Computed values

ReAl6 (Cmcm) (0.2 at.% excess Al) was studied in RPBE + transition-state theory with r2SCAN vibrations (remark: the same calculation in r2SCAN missed its lab check on diffusion in compounds; a lower path may exist), where its Arrhenius activation energy at 300 °C of the net-transport (not tracer) diffusivity of Al (along b) equals 1.78 eV, its log10 of the net-transport (not tracer) diffusivity of Al in cm²/s at 100 °C (along b) equals -25.7, its log10 of the net-transport (not tracer) diffusivity of Al in cm²/s at 300 °C (along b) equals -17.3 and its log10 of the net-transport (not tracer) diffusivity of Al in cm²/s at 400 °C (along b) equals -15.0.